Calculated properties

| compound | symmetry | theory | calculated band gap in the presence of spin-orbit coupling [eV] |
|---|---|---|---|
| Y8SiTe4Se3 | R-3m | r²SCAN+rVV10 | 0.00 |